According to r2SCAN+rVV10, Al-doped polar orthorhombic Hf$_{0.5}$Zr$_{0.5}$O$_{2}$ (Pca2₁) with Al on 6.25% of cation sites and charge-compensating vacancies on 1.56% of O sites (fully relaxed at zero stress, one Hf$_{15}$Zr$_{15}$Al$_{2}$O$_{63}$ special quasirandom structure, uniform switching path that exchanges the polar and spacer layers) (remark: this method missed its lab check; real films switch at far lower fields) has a forward intrinsic coercive field (maximum-slope estimate from the switching path) of 9.6 MV/cm and an E$_{c}$,int from the path's maximum slope, backward direction of 6.0 MV/cm. According to r2SCAN on r2SCAN+rVV10 geometries, a Hf atom (in Cl3GaHHfO2; bonded to O and 3 Cl, and to O of the surface) of the adsorbed product of the step Ga-O-H* + HfCl4 → Ga-O-HfCl3* + HCl (earlier: GaMe3 binds at O-H and loses Me as CH4, then H2O replaces the grafted group's Me with OH, releasing CH4 (twice)) on OH-terminated α-cristobalite SiO$_{2}$(101) bearing 4.9 single Si–OH groups per square nanometer (areal coverage of 0.61 per square nanometer) (remark: the product may have lower forms) has a ground-state Bader charge of Hf of 2.44 e, a Bader atomic charge q(Hf) in the core-hole final state, hole charge counted of 2.49 e and an extra electrons in the adsorbate's Bader volumes with the core hole relative to the ground state (overestimate of charge transfer) of 0.14. According to PBEsol ΔSCF on r2SCAN geometries, the N$_{\mathrm{O}}$-N$_{\mathrm{O}}$ complex in α-alumina (space group R-3c) (charge 0, atom: Al with 4 O at 1.80 to 2.19 Å and 2 N at 1.82 to 1.95 Å, 1.8 Å from the defect) (remark: such values missed their lab check, which had only other elements) has an Al 2p core-level shift (CLS) referenced to the ideal bulk crystal of -0.81 eV. According to ωB97M-V/C-PCM//B3LYP-D4, the aqueous cleavage of the Ge-Ge bond of GeH2(GeH3)-GeH3 (a cluster model of germanium) by two HF (1 M pre-complexed etchant, +3 explicit H2O, direct reaction, no adduct formed) (remark: this method missed its lab check) has a ΔG of the reactant complex vs. separated reactants (25 °C) of 50.8 kJ mol⁻¹, an activation free energy with respect to the isolated reactants at 25 °C (Ge–Ge scission with Ge–F formation and 5 H transfers) of 179.9 kJ mol⁻¹ and a relative Gibbs energy of the post-reaction complex (25 °C, separated reactants as zero) of 54.6 kJ mol⁻¹. According to ωB97M-V//PBE0-D3(BJ), the gas-phase reaction CH2C(NH2)NH2 → CH2CNH + NH3 (remark: not checked against measurements) has a molar enthalpy of reaction at 298 K of 96.5 kJ mol⁻¹. At the r2SCAN on HSE06 geometries level, C on N's site next to interstitial H in wurtzite AlN (space group P63mc) (charge +1, spin 1/2, about Cs symmetry, nucleus: Al with 3 N at 1.83 to 1.88 Å, 1 H at 1.97 Å and 1 C at 2.03 Å, 2.03 Å from the atom with the most spin, mean of 2 alike) shows a quadrupole coupling constant C$_{Q}$(²⁷Al) of 7.50 MHz and a local spin population from Voronoi analysis of 0.008 electrons. At the r2SCAN + T-matrix and Boltzmann transport level, the Al$_{\mathrm{C}}$ defect in β-silicon carbide (charge state +1, 2 unpaired electrons, free-carrier scattering neglected, defect concentration 1 × 10²⁰ cm⁻³) (remark: this method missed its lab check on dopants that give free carriers; leaves out scattering by the defect's spin or reorientation; may not be converged in the phonon mesh; rough, as its electronic state depends on the k-points) shows a lattice thermal conductivity κ$_{L}$ at room temperature in the mass-only approximation for defect scattering of 431 W m⁻¹ K⁻¹. According to DFT-r2SCAN, a Ga atom (bonded to 4 O; 3.76 Å from the defect) at an O vacancy holding one H (charge +1; as H on metal; the missing O was bonded to 2 Ga and 1 Zn; nearest metals Ga at 1.9 Å, Zn at 2.4 Å, Ga at 2.9 Å, Ga at 3.0 Å and In at 3.5 Å) in InGaZnO$_{4}$ (amorphous) (remark: not checked against measurements; a learned potential made the glass; without the cell's charged background, about 0.2 eV higher per unit of positive charge; with the core hole its sign may differ) has an initial-state ΔBE(Ga 1s) vs. the Ga mean in the defect-free film of 0.27 eV and a Ga 1s binding energy shift in the initial-state approximation, relative to the same atom without the defect of -0.07 eV. According to PBE0-D3(BJ), the gas-phase reaction Mo(NEt2)5 → Mo(NHEt)(NEt2)4 + C2H4 (remark: not checked against measurements) has a ΔH‡_298K for a single step of 257.7 kJ mol⁻¹ and an activation entropy ΔS‡ at T = 298 K and p = 1 bar for a single step of 9 J/(mol K). At the DFT-PBEsol level, TiO$_{2}$ in the anatase structure with Ti-site substitution of 1 Ge per 8 f.u. (stress-free P-42m crystal, ideal anatase frame, a no longer than b) (remark: the same calculation in r2SCAN+rVV10 missed its lab check) shows a soft-mode frequency along the a axis of 183 cm-1, a soft-mode frequency along the b axis of 183 cm-1, a frequency of the soft mode polarized along c of 334 cm-1, a proportion of the ionic dielectric response along a arising from the soft phonon of 0.10, a b-axis soft-mode contribution normalized to the b-axis ionic dielectric constant of 0.10 and a fractional soft-mode contribution to ε$_{ion}$ along c of 0.45. According to PBEsol ΔSCF on r2SCAN+rVV10 geometries, a C atom (in C4F5; bonded to 2 C and F; C-C 1.33 to 1.43 Å, C-F 1.37 Å) of reacted hexafluorobutadiene (split into C4F5 (on N) and F (on Si)) on amorphous Si$_{3}$N$_{4}$ slab terminated by NH$_{2}$ (4.3 nm⁻²) and NH (4.3 nm⁻²) (areal coverage of 0.86 per square nanometer) (remark: not checked against measurements; one small patch, and a learned potential made the glass; the surface is metastable, as it has a lower form; other products may be lower; less sure, as electrons probably drifted into a level that the hole pulls down) has a core-level C 1s binding-energy shift (relative to C bonded to 2 C and F in gaseous C4F6) of -2.70 eV. At the r2SCAN-D4//ωB97X-D3(BJ) level, gaseous NiS (name: nickel monosulfide) (remark: the singlet is spin-contaminated, so the true gap is probably about twice this) shows a relative electronic energy of the singlet (triplet = 0) of 0.42 eV. According to binary-encounter-Bethe (BEB) theory on Hartree-Fock orbitals with an ωB97M-V threshold, gaseous HfI(NMe2)2 (name: bis(dimethylamido)iodohafnium) (remark: not checked against measurements; Hartree-Fock's electronic state may differ from DFT's) has a total electron-impact ionization cross section at the peak of 25.1 Å² and an electron energy at the ionization cross section maximum of 68 eV. According to r2SCAN+rVV10, the reaction La* + 3 F* + 2 HI(g) → La vacancy + LaFI2(g) + 2 HF(g) at a top La atom (originally bonded to 9 F) on LaF$_{3}$(0001) (1.33 nm² surface cell) (remark: this method missed its lab check on which materials etch) has an overall reaction energy per atom removed of 6.36 eV. At the HSE06-D3//r2SCAN+rVV10 level, Ge(100)-(2×1) with one Cl on each dimer atom, with adsorbed AlMe2Cl (coverage 0.78 per nm², reacted: split into AlCH3Cl2 (with Cl from the surface, on Cl) and CH3 (on Ge), 1 Al-C bond opened) (remark: not checked against measurements; counts from the monomer, though the vapour can be largely dimers; other products may be lower) shows a reactive chemisorption energy, gas-phase reference (negative = exothermic) of -1.73 eV. According to CCSD(T)//ωB97X-D3(BJ), the gas-phase ion-pair formation e⁻ + AlMeCl2 → AlCl2⁻ + CH3⁺ + e⁻ (remark: not checked against measurements) has a 0 K thermochemical threshold energy of 11.04 eV. At the ωB97X-D3(BJ) level, the silyl-transfer reaction SiH$_{2}$Cl$_{2}$ + Si$_{2}$H$_{6}$ → SiH$_{3}$SiHCl$_{2}$ + SiH$_{4}$ in the gas phase shows a ΔS of reaction at 1 bar and 298 K of -3.1 J/(mol K) and a ZPE contribution to the enthalpy of reaction of -2.5 kJ mol⁻¹. According to scalar-relativistic r2SCAN, the nitrogen–silver neutral-atom pair in isolation (lowest electronic state found, head-on collision, vs. center-of-mass energy) (remark: not checked against measurements) has an internuclear separation at closest approach for E = 1000 eV of 0.4355 Å and an internuclear separation at closest approach for E = 3000 eV of 0.2813 Å. At the rev-vdW-DF2 level, CHCCHC* dissociation to CCHCC* + H* at the (0001) surface of cobalt (remark: this method missed its lab check) shows an activation energy from the adsorbed reactant of 1.17 eV. At the RPBE//rev-vdW-DF2 level, the CCHC(C)CHO + O → CCHC(C)CO + OH reaction with all species adsorbed on Ru(10-11) (remark: not checked against measurements) shows a reaction energy E$_{rxn}$, non-interacting separate adsorbates of 0.66 eV. According to rev-vdW-DF2, O at a subsurface interstitial site of Si-terminated NiSi$_{2}$(111) (O: 2.0 at./nm², strongest-binding site ≤ 2.58 Å deep) has a perpendicular height of oxygen measured from the outermost atoms of the clean surface of -2.44 Å, a nearest O–Si separation of 1.68 Å, a nearest O–Ni separation of 1.91 Å and an atoms-in-molecules (AIM) charge of oxygen of -1.57 e. At the DFT-r2SCAN level, vacancy-assisted Ti migration in nickel monoaluminide (space group Pm-3m) (on the Al sublattice, in a pair with one Al vacancy) (remark: this method missed its lab check; an upper bound) shows an activation energy of diffusion at a fixed vacancy concentration of 1.95 eV. At the DFT-r2SCAN level, a near-interface N dangling bond with mixed back bonds (two Si, one Ga) for Si$_{3}$N$_{4}$ on polar-oriented Al$_{0.25}$Ga$_{0.75}$N (1.4 Å into the amorphous Si3N4 from interface 1, the metal face, (0001), of Al0.25Ga0.75N against Si3N4, total charge 0, reaction: N• + H2 → N-H + H) (remark: one path at one site in one model; not checked against measurements) shows an E$_{a}$,fwd of 0.55 eV, an energy of the transition state relative to the final state of 0.37 eV and an energy of reaction (final minus initial state) of 0.18 eV. At the B2GP-PLYP-D3(BJ)//ωB97X-D3(BJ) level, dissociative ionization of gaseous TaCl$_{4}$I into TaCl$_{4}$ + I⁺ + 2 e⁻ by electron impact (remark: not checked against measurements; includes a large, rough spin-orbit shift) shows a 0 K thermochemical threshold energy of 12.67 eV.